{"formula": "h-boron nitride", "sg": "P63/mmc", "case": "Ni(B)", "xc": "HSE06", "remark": "less sure for a partly filled d or f shell; the host's gap may be too narrow; this method missed its lab check", "E(+1/0) - E_VBM [eV]": 0.57, "E_CBM - E(+1/0) [eV]": 4.94, "E(0/-1) - E_VBM [eV]": 2.49, "E_CBM - E(0/-1) [eV]": 3.03}
{"formula": "amorphous In-Ga-O with In:Ga = 1:2", "case": "Ga atom (bonded to 4 O; 3.79 Å from the defect) at interstitial H (charge -1; as H on metal; nearest metals In at 1.8 Å, In at 2.0 Å, Ga at 2.8 Å, In at 3.0 Å and In at 3.6 Å)", "xc": "LAK on r2SCAN geometries", "remark": "such values missed their lab check; a learned potential made the glass; usually not the lowest form at this charge; includes a lasting rearrangement of the glass", "⁷¹Ga quadrupolar coupling constant C_Q [MHz]": 19.2}